Sn (I4₁/amd) (β-tin-type (A5) structure, tensile loading along [001] with all remaining stresses relaxed to zero) was studied in DFT-r2SCAN (remark: past the first instability in r2SCAN), where its lowest vibrational frequency of a small supercell strained 5% in tension (rigid translations removed, imaginary shown as negative) equals -0.28 THz, its lowest vibrational frequency of a small supercell strained 7.5% in tension (rigid translations removed, imaginary shown as negative) equals -1.25 THz and its lowest vibrational frequency of a small supercell strained 12.5% in tension (rigid translations removed, imaginary shown as negative) equals -1.77 THz.

Within DFT-r2SCAN, Al3Sc (Pm-3m) (L12 structure, in uniaxial strain normal to (111), lateral lattice held) is found to have a lowest vibrational frequency of a small supercell strained 15% in tension (rigid translations removed, imaginary shown as negative) of 1.51 THz.

Within DFT-r2SCAN, Ru (P63/mmc) (in biaxial tension in (11-20), equal strains in the plane, free along its normal) is found to have a frequency of the softest non-translational phonon mode in a small supercell under 4% biaxial strain (negative values denote imaginary modes) of 2.44 THz and a frequency of the softest non-translational phonon mode in a small supercell under 6% biaxial strain (negative values denote imaginary modes) of 1.43 THz.

ZrN (Fm-3m) (in shear on (110) along [001], other stresses relaxed) was studied in DFT-r2SCAN (remark: past the first instability in r2SCAN), where its lowest phonon frequency on a small supercell's q-grid at shear strain γ = 35% (zone-center acoustic modes omitted, negative for an unstable mode) equals -0.62 THz and its lowest phonon frequency on a small supercell's q-grid at shear strain γ = 38.5% (zone-center acoustic modes omitted, negative for an unstable mode) equals -2.22 THz.

Within DFT-r2SCAN, NiAl (Pm-3m) (in shear on (001) along [100], other stresses relaxed) is found to have a lowest phonon frequency on a small supercell's q-grid at shear strain γ = 14% (zone-center acoustic modes omitted, negative for an unstable mode) of 2.10 THz and a lowest phonon frequency on a small supercell's q-grid at shear strain γ = 17.5% (zone-center acoustic modes omitted, negative for an unstable mode) of 1.06 THz.

Within DFT-r2SCAN, Ti₂AlC (P6₃/mmc) (Mₙ₊₁AXₙ structure, (10-10) plane sheared along [-12-10], remaining stresses relaxed to zero) is found to have a lowest phonon frequency on a small supercell's q-grid at shear strain γ = 17.5% (zone-center acoustic modes omitted, negative for an unstable mode) of 2.52 THz.

Within DFT-r2SCAN, Rh₂Si (Pnma) (Co₂Si structure with b < a < c, under uniaxial tensile stress in the [100] direction) is found to have a lowest vibrational frequency of a small supercell strained 17.5% in tension (rigid translations removed, imaginary shown as negative) of 1.72 THz.

Nb (Im-3m) (shear plane (110), shear direction [1-10], remaining stresses zero) was studied in DFT-r2SCAN (remark: past the first instability in r2SCAN), where its lowest phonon frequency on a small supercell's q-grid at shear strain γ = 7% (zone-center acoustic modes omitted, negative for an unstable mode) equals 2.40 THz, its lowest phonon frequency on a small supercell's q-grid at shear strain γ = 14% (zone-center acoustic modes omitted, negative for an unstable mode) equals 2.00 THz and its lowest phonon frequency on a small supercell's q-grid at shear strain γ = 19.2% (zone-center acoustic modes omitted, negative for an unstable mode) equals 1.16 THz.